{"compound": "4H-SiC", "space_group": "P63mc", "system": "vanadium (V, which isn't a vacancy) on Si's site next to a vacancy of C, on the hexagonal site of C and the hexagonal site of Si, net spin 0 μB at charge -1 and 1 μB at charge -2, in a metastable form at charge -2", "method": "DFT-HSE06", "remark": "such energies were too low in their lab check", "classical (Franck-Condon) emission energy for radiative electron capture at charge -1 [eV]": 0.16, "vertical electron photoionization energy of the defect in charge state -2 [eV]": 0.76, "vertical emission energy for recombination of a valence band hole with the defect in charge state -2 [eV]": 2.38, "vertical optical transition energy for hole ionization at q = -1 [eV]": 2.98}
{"compound": "Ru", "space_group": "P6_3/mmc", "system": "substitutional Al-Ti pair (both on Ru sites), 96-site cell, d_pair = 2.77 Å, site-to-site distance 2.65 Å, 4 host neighbors in common", "method": "DFT-r2SCAN", "relaxation volume change ΔV_rel on pairing [Å^3]": 0.1, "maximum host-atom displacement [Å]": 0.03, "net Bader charge of aluminum [e]": 1.91, "shortest aluminum-ruthenium distance [Å]": 2.63, "off-center displacement of Al [Å]": 0.06, "net Bader charge of titanium [e]": 1.41}
{"compound": "monoclinic HfO2", "system": "Lu dopant on a Hf site complexed with a Ti dopant on a Hf site (Lu_Hf–Ti_Hf), charge +1, spin 1, about C1 symmetry, nucleus: O with 1 Ti at 2.08 Å and 2 Hf at 2.23 to 2.27 Å, with the most spin", "method": "DFT-HSE06", "a_iso(¹⁷O) [MHz]": -24.4, "¹⁷O anisotropic hfi parameter (A∥ − a)/2 [MHz]": -61.4, "quadrupolar coupling constant χ of oxygen-17 [MHz]": -13.8, "EFG asymmetry parameter η": 0.25, "net spin within the atom's Voronoi cell [electrons]": 0.829, "s-projected spin magnetization within the atom's PAW sphere [electrons]": 0.012}
{"compound": "α-cristobalite SiO2(101) slab terminated by 4.9 single Si–OH groups per nm² of surface", "system": "etch step (*O)SiCl3 + Cl2(g) → *OCl + SiCl4(g) (Cl2 breaking the last Si-O back bond; once the site has reacted with 2 HCl), supercell cross-section 1.63 nm²", "method": "HSE06-D3(BJ)//r²SCAN+rVV10", "remark": "not checked against measurements", "reactant adsorption energy (negative if bound) [eV]": -0.29, "reaction energy from separated reactants to separated products [eV]": 1.56, "ΔE (separated reactants → adsorbed products) [eV]": 1.17, "energy required to desorb the volatile reaction product [eV]": 0.40}
{"compound": "Si(100)-(2×1) with every dimer capped by one NH2 and one H, the NH2 groups aligned on one side of the row", "system": "reacted HCOOH (inserted into a surface Si-Si bond), areal coverage of 0.85 per square nanometer", "method": "r²SCAN on r²SCAN+rVV10 geometries", "remark": "other products may be lower", "adsorbate-induced vacuum level shift relative to the adsorbate-free surface [eV]": -0.05}
{"compound": "intermediate of the gas-phase ligand exchange Cu(dmap)2 + SiH2Cl2 → CuH(dmap) + SiHCl2OCH(CH2N(CH3)2)(CH3)", "system": "doublet, with both the old and the new bonds; dmap: 1-dimethylamino-2-propoxide", "method": "ωB97X-D3(BJ)", "Cu-O bond length (bond that breaks during the reaction) [Å]": 2.31, "MBO of the Cu–O bond that breaks in the reaction": 0.10, "Si-H bond length (bond that breaks during the reaction) [Å]": 1.66, "MBO of the Si–H bond that breaks in the reaction": 0.45, "Cu–H separation for the bond created by the reaction [Å]": 1.64, "bond order (Mayer) of the Cu–H bond formed on going from reactants to products": 0.47}
{"compound": "amorphous form of In2O3", "system": "O atom (neighbours In at 2.05 Å (which has 6 O), In at 2.05 Å (5 O), In at 2.15 Å (6 O)), quenched sample no. 6, free of defects, convolved with a 1 eV broadening function, energies calibrated on the observed peak of ZnO", "method": "r²SCAN with a full core hole", "remark": "not checked against measurements; a learned potential made the glass", "O K-edge XANES peak height (absolute cross section, peak 1 of 3) [Mb]": 0.81, "O K-edge XANES peak height (absolute cross section, 2nd of 3 peaks) [Mb]": 0.95, "photoabsorption cross-section σ at the 3rd of 3 O K-edge peaks [Mb]": 0.46}
{"compound": "h-BN", "space_group": "P6_3/mmc", "system": "Mg dopant on a B site complexed with a Mg dopant on a B site (Mg_B–Mg_B), at the measured lattice, charge -1, spin 1/2, about C1 symmetry, nucleus: B with 3 N at 1.38 to 1.46 Å, 1.38 Å from the atom with the most spin", "method": "DFT-HSE06", "remark": "this charge is never the stable one", "nuclear quadrupole coupling constant of ¹¹B [MHz]": 3.61, "EFG asymmetry parameter η": 0.23, "net spin within the atom's Voronoi cell [electrons]": -0.005, "s-projected spin magnetization within the atom's PAW sphere [electrons]": -0.006, "PAW-sphere p spin population of the atom [electrons]": -0.019}
{"compound": "GaSb (gallium antimonide)", "space_group": "F-43m", "system": "under (111)[11-2] shear, all other stress components relaxed", "method": "DFT-PBEsol", "true shear stress at a shear strain of 21% [GPa]": 3.15, "true shear stress at a shear strain of 24.5% [GPa]": 3.19, "true shear stress at a shear strain of 28% [GPa]": 3.16, "true shear stress at a shear strain of 31.5% [GPa]": 2.99}
{"compound": "SiF3N(CH3)2(ads) on CoSi2(110) with Co/Si termination", "method": "detailed balance with unit sticking on r²SCAN+rVV10//rev-vdW-DF2", "remark": "the same calculation in rev-vdW-DF2 missed its lab check on binding energies", "base-10 logarithm of the desorption rate constant in s⁻¹ at 200 °C": 10.7, "base-10 logarithm of the desorption rate constant in s⁻¹ at 300 °C": 11.8, "base-10 logarithm of the desorption rate constant in s⁻¹ at 400 °C": 12.7}
{"compound": "H3O⁺-assisted cleavage of the In–O bond by HF in water for the InF2(H2O)-OIn(OH)2(H2O) cluster model of In2O3", "system": "+3 explicit H2O, 1 M etchant in already associated form, alternative to the lowest route found, entering ligand binds the metal first", "method": "r²SCAN-D4/SMD//B3LYP-D4", "remark": "this method missed its lab check; the metal has fewer neighbors than in many solids, so may react far more easily than its film; the metal may hold too few waters; ωB97M-V's barriers on metals are below measured ones; forms with a further bridge, which can be much lower, were left out", "ΔG‡ at 25 °C (maximum rise in G from the reactants or any prior minimum) [kJ mol⁻¹]": 49.9}
{"compound": "single-layer MoS2 in which S has been replaced by O at a density of 2.9 per square nanometre", "system": "recoil ejection of MoO2 from the surface, kick along the outward normal to the entire MoO2 group with the ligands it shares with neighbours, 4 Mo–S and 4 O–Mo surface bonds, Mo 1.66 Å beneath the top atom, cell area 1.40 nm², 0 K", "method": "PBEsol on r²SCAN geometries", "remark": "not checked against measurements", "single-point removal energy of neutral MoO2 with no geometry optimization [eV]": 17.68}
{"compound": "CH3 adsorbed on the (110) face of molybdenum with an existing adlayer of 2.3 acac/nm²", "system": "1.75 nm² cell, acac: acetylacetonate", "method": "optB88-vdW//rev-vdW-DF2", "remark": "the same calculation in rev-vdW-DF2 missed its lab check on clean surfaces; the layer has a lower arrangement that the search missed; the clean surface's cell may differ in width", "coverage-induced change in adsorption energy from the clean surface (positive if weaker) [eV]": 0.08}
{"compound": "amorphous phase of In-Ga-Zn-O with 1:3:2 cation stoichiometry", "system": "O atom (bonded to 3 Ga; 2.71 Å from the defect) at an O vacancy with one H 3.9 Å away (charge -1; as H on metal; the missing O was bonded to 2 Ga and 1 Zn; the metals nearest to the vacant site are Zn at 1.2 Å, Ga at 1.8 Å, Ga at 2.2 Å, Zn at 3.1 Å and Zn at 3.6 Å)", "method": "DFT-r2SCAN", "remark": "such values missed their lab check; a learned potential made the glass; metals trap two of the electrons, and in HSE06 such forms are almost never as stable as charge +1; includes a lasting rearrangement of the glass", "¹⁷O quadrupole coupling C_Q (eQV_zz/h) [MHz]": 5.61, "EFG asymmetry parameter η": 0.33}
{"compound": "loss of H⁺ and H2O from [Ce(C2H6O7P2)(OH)(H2O)5]⁺ to give [Ce(C2H5O7P2)(OH)(H2O)4] in water", "system": "ligand, in any protonation state: 1-hydroxyethane-1,1-diphosphonate", "method": "ωB97M-V/SMD//B3LYP-D4 with no outer waters and a literature proton hydration energy", "remark": "this method missed its lab check; the method's mean absolute error on like measurements is 4.1 log units", "acid ionization constant (pK_a) at 25 °C": 0.7, "standard Gibbs free energy change for the reaction at 25 °C [kJ mol⁻¹]": 3.8}
{"compound": "gallium zinc oxide (amorphous, 1 Ga per 2 Zn)", "system": "O atom (neighbours Ga at 1.86 Å (which has 4 O), Ga at 1.87 Å (4 O), Zn at 1.96 Å (4 O)), quenched sample no. 5, free of defects, convolved with a 1 eV broadening function, energies calibrated on the observed peak of ZnO", "method": "LAK with a full core hole on r²SCAN geometries", "remark": "such values missed their lab check; a learned potential made the glass", "O K-edge XANES onset energy at σ = 0.25 Mb [eV]": 532.42, "O K-edge XAS centroid (528–548 eV) [eV]": 538.71, "O K-edge XAS peak position (1st of 2 peaks) [eV]": 534.0, "position of the 2nd of 2 oxygen K-edge absorption peaks [eV]": 538.4}
{"compound": "indium zinc oxide (amorphous, 5 In per 1 Zn)", "system": "In atom (bonded to 5 O; 3.66 Å from the defect) at interstitial H (charge +1; as a hydroxyl; nearest metals Zn at 2.3 Å, In at 2.4 Å, In at 2.4 Å, In at 2.6 Å and In at 3.7 Å)", "method": "HSE06 on r²SCAN geometries", "remark": "such values missed their lab check, which had only other elements; a learned potential made the glass; the sign means little, as η is near 1", "¹¹⁵In NMR quadrupolar coupling parameter C_Q [MHz]": 345}
{"compound": "amorphous phase of In-Ga-Zn-O with 1:2:1 cation stoichiometry", "system": "metal with a share of the trapped electrons at an O vacancy (charge 0)", "method": "LAK on r²SCAN geometries", "remark": "such values missed their lab check, which had only other elements; a learned potential made the glass; some sites include a lasting rearrangement of the glass", "mean absolute nuclear quadrupole coupling constant C_Q of indium-115 across the 4 sites with 5 bonded oxygen neighbours [MHz]": 182}
{"compound": "NbB2 (niobium boride)", "space_group": "P6/mmm", "system": "diffusion of interstitial O, slowest axis ∥ [001]", "method": "r²SCAN + harmonic transition-state theory", "remark": "not checked against measurements; the real crystal is probably full of vacancies, unlike this ideal one; most of the impurity would be trapped at vacancies, so a measured diffusivity would be lower", "log10 diffusivity (m²/s, T = 100 °C)": -24.2, "log10 diffusivity (m²/s, T = 400 °C)": -16.2, "log10 diffusivity (m²/s, T = 800 °C)": -12.4, "apparent activation energy of the diffusion coefficient at 400 °C [eV]": 1.34, "log10 of the diffusion pre-exponential factor D0 (m²/s) at 400 °C": -6.2}
{"compound": "hydroxylated α-Al2O3(0001), with 15.3 bridging OH per nm²", "system": "reaction O-H* + V(NMe2)4 → O-V(NMe2)3* + HNMe2 (first ligand exchange), 1.37 nm² cell", "method": "r²SCAN+rVV10", "Bader charge of the reacting H atom at the transition state [e]": 0.50, "Bader charge of the reacting V atom at the transition state [e]": 1.89, "Bader charge of the reacting N atom at the transition state [e]": -1.16}
{"compound": "bimolecular gas-phase exchange HfH2(CH3O)2 + SiH4 → HfH3(CH3O) + SiH3OCH3", "method": "transition-state theory with Eckart tunneling on PBE0-D3(BJ)//ωB97X-D3(BJ)", "remark": "not checked against measurements", "log10 k at 100 °C (high-pressure limit, k in cm³ molecule⁻¹ s⁻¹)": -26.5, "log10 k at 200 °C (high-pressure limit, k in cm³ molecule⁻¹ s⁻¹)": -22.7, "log10 k at 300 °C (high-pressure limit, k in cm³ molecule⁻¹ s⁻¹)": -20.3, "log10 k at 400 °C (high-pressure limit, k in cm³ molecule⁻¹ s⁻¹)": -18.9}
{"compound": "amorphous GeS2 network", "system": "reaction Ge-S + H2S → Ge-SH + H-S of one molecule with one Ge-S bond, local geometry of one site selected for a low transition state: Ge–S 2.15 Å, Ge–S–Ge 105°, 3 S nearest neighbours at the attacked Ge, 2 Ge at the leaving S", "method": "r²SCAN on r²SCAN+rVV10 geometries", "remark": "not checked against measurements; a learned potential made the glass", "energy of the pre-reaction complex relative to the gas-phase molecule and the bare glass [eV]": -0.81}
{"compound": "amorphous In-Zn oxide (In:Zn = 1:2)", "system": "In atom (bonded to 6 O at 2.05 to 2.27 Å), defect-free, quenched sample 6", "method": "DFT-r2SCAN", "remark": "such values missed their lab check, which had only other elements; a learned potential made the glass", "¹¹⁵In NMR quadrupolar coupling parameter C_Q [MHz]": 160, "EFG asymmetry parameter η": 0.63}
{"compound": "bare Rh(111)", "system": "reaction Cl* + AlMe2* → AlMe2Cl (ligand's removal by a reducing agent's fragment; following AlMe2Cl → AlMe2* + Cl*; the grafted Al is bonded to three Rh of the surface), 0.99 nm² cell", "method": "transition-state theory on RPBE//r²SCAN+rVV10", "remark": "not checked against measurements; its electronic state is in doubt; r2SCAN+rVV10's magnetism here may be an artefact; the products lie above the transition state", "lg(k/s⁻¹) at 100 °C": 9.7, "lg(k/s⁻¹) at 200 °C": 10.2, "lg(k/s⁻¹) at 300 °C": 10.6, "lg(k/s⁻¹) at 400 °C": 10.9}